DFT results

Formula, Symmetry, Case, Functional, Remark, Midgap formation energy [eV], Defect charge state q (EF at midgap) [e]
As2Se3, #12, "Cd at the As position, 4i Wyckoff site, 6 Se neighbours, mean distance 2.68 Å, chemical potentials set to the elemental phases", rev-vdW-DF2 with HSE06 band edges, not checked against measurements, -0.44, -1